Simulation summary

* m-hafnium oxide, N–vacancy defect pair (N_O–V_O), net charge +1, at one O lattice position having 3 Hf atoms 2.04 to 2.14 Å away and another having 4 Hf atoms 2.14 to 2.25 Å away: r2SCAN meta-GGA Bader partial charge q on one oxygen atom lying 4.0 Å from the defect center -1.35 e, Bader partial charge q on one oxygen atom lying 5.0 Å from the defect center -1.32 e, Bader partial charge q on one hafnium atom lying 5.0 Å from the defect center 2.66 e, Bader partial charge q on one oxygen atom lying 5.1 Å from the defect center -1.34 e
* sapphire (alumina), Sc substituting for Al (Sc_Al), in the q = 0 charge state: r2SCAN meta-GGA 3-atom average of the O net atomic charge (Bader) at 2.0 Å from the defect center -1.58 e, 3-atom average of the O net atomic charge (Bader) at 2.1 Å from the defect center -1.61 e, Bader partial charge q on one aluminum atom lying 2.8 Å from the defect center 2.51 e, 3-atom average of the Al net atomic charge (Bader) at 2.9 Å from the defect center 2.51 e, 3-atom average of the O net atomic charge (Bader) at 3.2 Å from the defect center -1.68 e, 2-atom average of the Al net atomic charge (Bader) at 3.2 Å from the defect center 2.51 e
* α-cristobalite SiO2(101) slab with single (Q3) silanols at a coverage of 4.9 nm⁻², surface O atom (bonded to H and Si, and to Al of the adsorbate; level with the adsorbate-free surface's top heavy atom) beside the adsorbed product of the step O-AlMe(OiPr)* + H → O-Al(OiPr)* + CH4 (earlier: AlMe2(OiPr) monomer binds at O-H and loses Me as CH4), adsorbed at a surface density of 0.61 × 10¹⁴ per cm²: r2SCAN on r2SCAN+rVV10 geometries (remark: the product may have lower forms) ground-state partial charge on O from Bader analysis -1.55 e, net Bader charge of the core-ionized oxygen atom, core-hole charge included -1.13 e
* monoclinic zirconia, O self-interstitial (O_i), charge 0, on the O site with 3 Zr at 2.05 to 2.16 Å, atom: O with 1 O at 1.48 Å and 3 Zr at 2.20 to 2.39 Å, part of the defect: r2SCAN meta-GGA ground-state q_Bader(O) -0.70 e
* bare Ge(100) p(2×2) surface with tilted dimers, O atom (in ClMoO2; bonded to Mo, and to Ge of the surface) of the adsorbed product of the step MoO2Cl2 → MoO2Cl* + Cl*, adsorbed at a surface density of 0.78 × 10¹⁴ per cm²: r2SCAN on r2SCAN+rVV10 geometries (remark: the product may have lower forms) ground-state partial charge on O from Bader analysis -1.06 e
* amorphous InGaZnO4 surface at a coverage of 6.9 OH per nm², surface O atom (bonded to Ga, and to Si of the adsorbate; 0.4 Å below the adsorbate-free surface's top heavy atom; one of 2 alike) beside the adsorbed product of the step O-H* + O-SiHCl2* → (O)2SiHCl* + HCl (earlier: SiHCl3 binds at O-H and loses Cl as HCl), adsorbed at a surface density of 0.86 × 10¹⁴ per cm²: r2SCAN on r2SCAN+rVV10 geometries (remark: one small patch, and a learned potential made the glass; the surface is metastable, as it has a lower form; the product may have lower forms) ground-state partial charge on O from Bader analysis -1.48 e, net Bader charge of the core-ionized oxygen atom, core-hole charge included -0.84 e, initial-state O 1s CLS range over like atoms (max − min) 0.09 eV
* bixbyite In2O3 (space group Ia-3), Al on In's site next to N on O's site, charge +1, on the In site with 6 O at 2.13 to 2.23 Å, atom: O with 1 N at 1.60 Å, 1 Al at 2.01 Å and 2 In at 2.38 to 2.40 Å, 1.6 Å from the defect: r2SCAN meta-GGA ground-state q_Bader(O) -1.00 e, defect-induced change in the Bader charge on oxygen 0.29 e
* TiAlN2 (space group I41/amd, no. 141), O at a vacancy trap on the Al sublattice, oxygen adjacent to 2 Al, 3 Ti and 1 N, with the host's nitrogen pushed off its lattice positions: r2SCAN meta-GGA Bader charge on O -1.53 e, oxygen atomic volume V from Bader partitioning 10.7 Å3
* zincite (zinc oxide), Al–Sn defect pair (Al_Zn–Sn_Zn), in the q = +1 charge state: r2SCAN meta-GGA Bader partial charge q on one oxygen atom lying 3.8 Å from the defect center -1.28 e, 4-atom average of the Zn net atomic charge (Bader) at 4.1 Å from the defect center 1.27 e, Bader partial charge q on one oxygen atom lying 4.6 Å from the defect center -1.28 e, 2-atom average of the Zn net atomic charge (Bader) at 4.6 Å from the defect center 1.27 e
* (2×2)-O/Ru(0001) (0.25 ML, hcp hollow), surface O atom (bonded to 2 Ru, and to Ge of the adsorbate; 0.5 Å above the adsorbate-free surface's top heavy atom) beside reacted GeCl4 (split into Cl2Ge (on O and Ru) and 2 × Cl (on Ru)), adsorbed at a surface density of 0.99 × 10¹⁴ per cm²: r2SCAN on r2SCAN+rVV10 geometries (remark: other products may be lower) ground-state partial charge on O from Bader analysis -1.06 e, net Bader charge of the core-ionized oxygen atom, core-hole charge included -0.75 e
* alpha-calcium fluoride, O–H defect pair (O_F–H_i), charge 0, atom: O with 1 H at 0.97 Å, 4 Ca at 2.40 Å and 6 F at 2.69 to 2.82 Å, part of the defect: r2SCAN meta-GGA ground-state q_Bader(O) -1.35 e
* tantalum carbide (TaC) (space group Fm-3m, no. 225), O interstitial defect (O_i), energetically preferred site, O with 1 neighboring C: r2SCAN meta-GGA Bader charge on O -1.31 e, oxygen atomic volume V from Bader partitioning 7.8 Å3
* bare anatase TiO2(101), surface O atom (bonded to 2 Ti; level with the surface's top heavy atom; one of 6 alike): r2SCAN on r2SCAN+rVV10 geometries ground-state partial charge on O from Bader analysis -1.02 e, net Bader charge of the core-ionized oxygen atom, core-hole charge included -0.66 e
* H-terminated Si0.5Ge0.5(100)-(2×1) (one H per dimer atom), O atom (bonded to 2 Si of the surface) of adsorbed atomic O, adsorbed at a surface density of 0.82 × 10¹⁴ per cm²: r2SCAN on r2SCAN+rVV10 geometries (remark: one random arrangement of the alloy; a bond of the surface opens) ground-state partial charge on O from Bader analysis -1.65 e, net Bader charge of the core-ionized oxygen atom, core-hole charge included -0.97 e, increase in the adsorbate's Bader electron population with the core hole (an overestimate of the charge transfer) 0.33